reaction Zr(C2H5)CpCl2* → Zr(C2H4)CpCl2* + H* on Al-terminated D023-ZrAl3(110) / harmonic transition-state theory on optB88-vdW//rev-vdW-DF2 (remark: the same calculation in rev-vdW-DF2 missed its lab check on barriers; a bond is so stretched that an adsorbate may be little more than its pieces; the barrier may be too low, as DFT didn't follow the whole path; the barrier may be far too high, as the path may not begin at the reactant's lowest pose) / log10 of the forward rate constant in s⁻¹ (200 °C) 4.4 / log10 of the forward rate constant in s⁻¹ (300 °C) 5.9 / log10 of the forward rate constant in s⁻¹ (400 °C) 7.0
monoclinic gallium sesquioxide, Be–Li complex (Be<sub>Ga</sub>–Li<sub>Ga</sub>), charge -2, spin 1/2, on the Ga site with 4 O at a mean 1.84 Å and the Ga site with 6 O at a mean 2.00 Å, about C1 symmetry, nucleus: O with 3 Ga at 1.86 to 1.95 Å, 2.67 Å from the atom with the most spin / hybrid DFT (HSE06) / isotropic ¹⁷O hyperfine coupling a -13.9 MHz / axial ¹⁷O hyperfine coupling b (A∥ = a + 2b) -10.5 MHz / quadrupole coupling eQVzz/h of ¹⁷O 5.23 MHz / field-gradient asymmetry η 0.06 / net spin on the atom (in its Voronoi cell) 0.056 electrons / net s spin on the atom (in its PAW sphere) 0.002 electrons
H-covered Mo(100) at a coverage of 5.1 H atoms/nm², starting from the clean surface, cell area 0.79 nm² / r2SCAN+rVV10 (remark: a rebuilt layer, which a real surface needn't reach; r2SCAN+rVV10's magnetism here may be an artefact) / mean Bader charge before the modification (surface Mo bonded to 1 H of the added atoms) -0.10 e / mean Bader charge after the modification (surface Mo bonded to 1 H of the added atoms) 0.17 e / mean length of the intact back bonds to Mo before the modification (surface Mo bonded to 1 H of the added atoms) 2.704 Å / mean length of the intact back bonds to Mo after the modification (surface Mo bonded to 1 H of the added atoms) 2.854 Å
shorted MIM capacitor with a wurtzite Al<sub>0.75</sub>Sc<sub>0.25</sub>N(0001) dielectric and V(110) electrodes, 8 cation planes thick, ordered alloy with zigzag chains of the minority cation, bcc V strained to the film, single domain / r2SCAN+rVV10 (remark: not checked against measurements; the electrode is strained by up to 5.3%; an interface reacted) / out-of-plane electric field in the film (negative if it opposes the polarization) 3.4 MV/cm